Simulation summary

With HSE06 on r2SCAN geometries, we obtain for an In atom (bonded to 6 O; 3.41 Å from the defect) at an O vacancy holding one H (charge +1; as H on metal; the missing O was bonded to 2 Ga and 1 Zn; nearest metals Ga at 1.9 Å, Zn at 2.4 Å, Ga at 2.9 Å, Ga at 3.0 Å and In at 3.5 Å) in amorphous InGaZnO4 (remark: such values missed their lab check, which had only other elements; a learned potential made the glass) a quadrupole coupling C_Q of ¹¹⁵In of 135 MHz.